Compound, Space group, Case, Theory, Result
Mo3B2, P4/mbm, -, PBEsol with the coupling to phonons, Sommerfeld coefficient γ 9.00 mJ/(mol K²)
SbIO2F4, P-1, -, r2SCAN+D4, field gradient Vzz at I -191.42 10²¹ V/m²; asymmetry η of the gradient at I 0.26; frequency of ¹²⁷I's highest NQR line 942.6 MHz
NaMo6S8, P-1, -, r²SCAN, energy of formation -0.84 eV per atom
MoBeGe, Cmcm, element: Ge, "PBEsol, harmonic", "lowest optical phonon at Γ (negative if imaginary) by PBEsol 157 cm⁻¹; highest phonon at Γ without the LO shift by PBEsol 836 cm⁻¹; lowest phonon among the waves that double the cell (negative if imaginary) by PBEsol 92 cm⁻¹; most imaginary phonon (negative, or 0 if there is none) by PBEsol 0 cm⁻¹; top of the phonon spectrum by PBEsol 838 cm⁻¹; mean phonon frequency by PBEsol 325 cm⁻¹"